Simulation summary

Q: What does GGA-PBEsol give for Fe3Ge [Pm-3n]?
A: The net moment is 1.69 μB per atom.
When Fe3Ge (Ni3Sn type (D019), P63/mmc) is measured, the saturation moment per atom is 1.65 μB (extrapolated to 0 K).

Task: estimate the r²SCAN result for Ag2AlFeCl6I2 [No. 1] (SL with (m, n) = (2, 2)).
Answer: net moment 0.42 μB per atom

Task: estimate the GGA-PBEsol result for LaYFe2C4 [No. 1] (SL with (m, n) = (1, 1)) (remark: doubtful).
Answer: net moment 0.02 μB per atom

Task: estimate the SCAN+rVV10 result for B2 MnRh.
Answer: net moment 2.07 μB per atom